Simulation summary

We ran r²SCAN on YNi3ZnAl (P2/m, no. 10) and found that its field gradient Vzz (Y) is 9.65 ×10²¹ V/m², its field gradient's asymmetry (Y) is 0.26, its field gradient Vzz (Zn) is 6.24 ×10²¹ V/m², its field gradient's asymmetry (Zn) is 0.08, its quadrupole coupling size (Zn) is 18.4 MHz and its highest NQR line (Zn) is 5.52 MHz. When KIn3Cl4 (P2/c, no. 13) is calculated with r²SCAN+rVV10, the field gradient Vzz (K) is -1.18 ×10²¹ V/m², the field gradient's asymmetry (K) is 0.69, the quadrupole coupling size (K) is 1.73 MHz and the highest NQR line (K) is 0.929 MHz. When BaAu2BiAs (P21/m, no. 11) is calculated with r²SCAN+rVV10, the field gradient Vzz (Ba) is -1.92 ×10²¹ V/m², the field gradient's asymmetry (Ba) is 0.82, the quadrupole coupling size (Ba) is 10.9 MHz, the highest NQR line (Ba) is 6.05 MHz, the field gradient Vzz (Bi) is -49.4 ×10²¹ V/m² and the field gradient's asymmetry (Bi) is 0.27. When HoRhGe2 (Immm) is calculated with r²SCAN, the field gradient Vzz (Rh) is -6.67 ×10²¹ V/m² and the field gradient's asymmetry (Rh) is 0.80.